According to PET-OMat-S (machine-learned potential), a (110)-oriented CoNiGeSi surface (Pmm2, no. 25) (8.9 Å thick film) has a surface energy of 0.95 J/m².
According to DFT (PBE), a (10-10)-oriented hexagonal close-packed aluminum surface (14.8 Å thick film) has a surface energy of 0.83 J/m². In experiments on Al (Fm-3m), the mean surface energy is 1.08 J/m² (polycrystal).
According to EAM (force field), a (100)-oriented CoNiAl2 surface (I4/mmm, no. 139) (6.1 Å thick film) has a surface energy of 2.38 J/m².
According to DFT (PBE), a (001)-oriented barium carbonate surface (Pnma, no. 62) (17.7 Å thick film) (remark: doubtful: it includes the strain energy of another functional's geometry) has a surface energy of 0.48 J/m².
According to DFT (PBE), a (110)-oriented B33 ZrNi surface (Cmcm, no. 63) (9.3 Å thick film) (remark: doubtful: it includes the strain energy of another functional's geometry) has a surface energy of 1.90 J/m².
According to optB86b-vdW+U, a (010)-oriented PbZnO2 surface (P2_1/m, no. 11) (16.5 Å thick film) (remark: doubtful: it includes the strain energy of another functional's geometry) has a surface energy of 0.44 J/m².
According to r2SCAN meta-GGA, a (110)-oriented Au5Ag surface (C2/m, no. 12) (8.2 Å thick film) (remark: doubtful: it includes the strain energy of another functional's geometry) has a surface energy of 1.12 J/m².
At the DFT (PBE) level, the (0001) surface of D019 MoRh3 (P63/mmc) (6.6 Å film) shows a surface energy of 2.35 J/m².
At the PBE+D3(BJ) level, a (100)-oriented In2Ga3P5 surface (Imm2, no. 44) (8.0 Å thick film) (remark: doubtful: it includes the strain energy of another functional's geometry) shows a surface energy of 0.88 J/m².
According to EAM (force field), a (001)-oriented cobalt surface (Fm-3m, no. 225) (5.2 Å thick film) has a surface energy of 2.75 J/m². In experiments on Co (Fm-3m), the mean surface energy is 2.282 J/m² (high temperature, near melting point).
At the SevenNet-0 (machine-learned potential) level, a (11-20)-oriented YAuGe surface (P6_3mc, no. 186) (6.7 Å thick film) shows a surface energy of 0.93 J/m².
According to DFT (PBEsol), a (11-20)-oriented CoAg surface (P-6m2, no. 187) (4.0 Å thick film) has a surface energy of 1.46 J/m².
At the PET-OMat-S (machine-learned potential) level, a (110)-oriented FePtNi2 surface (Pmmm, no. 47) (4.2 Å thick film) shows a surface energy of 1.78 J/m².
At the DFT (PBEsol) level, the (100) surface of NbTiO4 (Cmmm) (6.7 Å film) (remark: doubtful: it includes the strain energy of another functional's geometry) shows a surface energy of 0.76 J/m².
At the PET-OMAD-S (machine-learned potential) level, a (010)-oriented thallium metavanadate surface (Pbcm, no. 57) (16.4 Å thick film) shows a surface energy of 0.22 J/m².
At the PW91 level, a (110)-oriented fluorite-type cobalt disilicide surface (7.5 Å thick film) (remark: doubtful: it includes the strain energy of another functional's geometry) shows a surface energy of 1.66 J/m².
According to DFT-LDA, the (110) surface of zinc-blende AlP (F-43m) (3.9 Å film) has a surface energy of 0.89 J/m².
At the DFT (PBEsol) level, a (110)-oriented face-centered cubic platinum surface (7.0 Å thick film) (remark: doubtful: it includes the strain energy of another functional's geometry) shows a surface energy of 2.25 J/m². Experimentally, Pt (Fm-3m) has a mean surface energy of 2.28 J/m² (at the melting point).
According to r2SCAN meta-GGA, the (11-20) surface of ZrTiNbN3 (P3m1) (6.2 Å film) (remark: doubtful: it includes the strain energy of another functional's geometry) has a surface energy of 2.62 J/m².
According to PET-OMat-S (machine-learned potential), a (11-20)-oriented NaAgClBr surface (R3m, no. 160) (6.2 Å thick film) has a surface energy of 0.19 J/m².
According to DFT (PBEsol), a (010)-oriented HfWO4 surface (Cmmm, no. 65) (13.9 Å thick film) has a surface energy of 0.95 J/m².
According to DFT-LDA, a (100)-oriented CuBiOTe surface (P4/nmm, no. 129) (8.0 Å thick film) (remark: doubtful: it includes the strain energy of another functional's geometry) has a surface energy of 0.64 J/m².
At the SevenNet-l3i5 (machine-learned potential) level, a (10-10)-oriented Fe2P-type Pd2Ge surface (5.8 Å thick film) shows a surface energy of 1.03 J/m².
According to DFT (PBEsol), a (100)-oriented TaMo surface (Cmmm, no. 65) (11.2 Å thick film) has a surface energy of 3.58 J/m².
At the SevenNet-l3i5 (machine-learned potential) level, a (001)-oriented MnP-type nickel monosilicide surface (Pnma, no. 62) (5.6 Å thick film) shows a surface energy of 1.75 J/m².
According to DFT (PBEsol), a (010)-oriented Ta3NbC4 surface (C2/m, no. 12) (4.7 Å thick film) has a surface energy of 3.72 J/m².
According to MACE-MPA-0 (machine-learned potential), a (11-20)-oriented WC-type niobium nitride surface (13.3 Å thick film) has a surface energy of 2.40 J/m².
According to rSCAN, a (100)-oriented Te5Se surface (P2, no. 3) (5.8 Å thick film) (remark: doubtful: it includes the strain energy of another functional's geometry) has a surface energy of 0.38 J/m².
At the DFT (PBE) level, the (10-10) surface of HfZr (R-3m) (3.7 Å film) shows a surface energy of 1.61 J/m².
According to PET-MAD-S 1.6 (machine-learned potential), the (110) surface of HfZrN2 (P4/mmm) (4.6 Å film) has a surface energy of 1.56 J/m².
According to RPBE, a (111)-oriented bcc tungsten surface (10.1 Å thick film) (remark: doubtful: it includes the strain energy of another functional's geometry) has a surface energy of 3.48 J/m². When W (Im-3m) is measured, the mean surface energy is 2.9 J/m² (crystal-vapour).
At the PW91 level, a (11-20)-oriented BaCuP surface (P6_3/mmc, no. 194) (6.3 Å thick film) (remark: doubtful: it includes the strain energy of another functional's geometry) shows a surface energy of 0.82 J/m².